Calculated properties

## a-SiO₂ (normal density, bond-switching model), one Xe atom, at one cell's bottleneck, in a ring of 7 Si and 7 O atoms, centred 2.19 Å from the nearest atom of the undisturbed glass, closest contact Xe to O 2.77 Å
transition-state theory on r2SCAN+rVV10 results
remark: not checked against measurements; the glass is a bond-switching model; uncertain by an order of magnitude or more; a real film may be far more permeable
log10 permeability coefficient (mol m⁻¹ s⁻¹ Pa⁻¹) for that cell at 25 °C, dilute gas: -69.6
log10 permeability coefficient (mol m⁻¹ s⁻¹ Pa⁻¹) for that cell at 200 °C, dilute gas: -49.3
log10 permeability coefficient (mol m⁻¹ s⁻¹ Pa⁻¹) for that cell at 400 °C, dilute gas: -39.0
log10 permeability coefficient (mol m⁻¹ s⁻¹ Pa⁻¹) for that cell at 900 °C, dilute gas: -28.6

## amorphous phase of LaAlO₃, one H2O molecule
transition-state theory on rev-vdW-DF2 on r2SCAN+rVV10 geometries results
remark: not checked against measurements; a learned potential made the glass; for the intact gas, which may also react with the glass; may be too low, as a cell with no path isn't counted; uncertain by an order of magnitude or more; a real film may be far more permeable; in some cells the gas reacts beyond the saddle, or one of the path's saddles is unconfirmed, so the barrier may be too low, or a lower path may be missing
log10 molar permeability in mol/(m s Pa), 200 °C, dilute gas, median of one model cell: -34.4
log10 molar permeability in mol/(m s Pa), 400 °C, dilute gas, median of one model cell: -29.1

## amorphous Hf2Si2O5N2, one N2 molecule, at one cell's bottleneck, in a ring of 1 Hf, 5 Si, 4 N and 2 O atoms, centred 2.15 Å from the nearest atom of the undisturbed glass, closest contact N to O 2.32 Å
transition-state theory on r2SCAN+rVV10 results
remark: not checked against measurements; a learned potential made the glass; for the intact gas, which may also react with the glass; uncertain by an order of magnitude or more; a real film may be far more permeable
log10 permeability coefficient (mol m⁻¹ s⁻¹ Pa⁻¹) for that cell at 25 °C, dilute gas: -59.1
log10 permeability coefficient (mol m⁻¹ s⁻¹ Pa⁻¹) for that cell at 200 °C, dilute gas: -43.1
log10 permeability coefficient (mol m⁻¹ s⁻¹ Pa⁻¹) for that cell at 400 °C, dilute gas: -34.9
log10 permeability coefficient (mol m⁻¹ s⁻¹ Pa⁻¹) for that cell at 900 °C, dilute gas: -26.5

## silicon-rich a-SiN:H ([H] = 13 at.%, cell composition Si₅₂N₅₆H₁₆), one NH3 molecule, at the bottleneck in one periodic cell, closest contact 1.57 Å between H of the gas and N of the glass, opening centred 1.74 Å from the nearest atom of the undisturbed structure
transition-state theory on r2SCAN+rVV10 results
remark: not checked against measurements; the glass is a bond-switching model; may hold only below about 10^5 Pa; for the intact gas, which may also react with the glass; the gas reacts beyond the saddle; a lower path may be missing; uncertain by an order of magnitude or more; a real film may be far more permeable
log10 permeability coefficient (mol m⁻¹ s⁻¹ Pa⁻¹) for that cell at 25 °C, dilute gas: -91.8